- Fm-3m Al(100) grown on P4/nmm PrOCl(001): r2SCAN+rVV10 (remark: this method failed a lab check: work of separation) work of separation 0.240 J/m²
- interface of InAs0.3125P0.6875 with Si0.125Ge0.75Sn0.125, coherently strained to (110)-oriented In0.875Ga0.125P: HSE06+SOC hole barrier from the first layer into the second -0.744 eV, calculated first layer's gap 1.06 eV, calculated second layer's gap 0.296 eV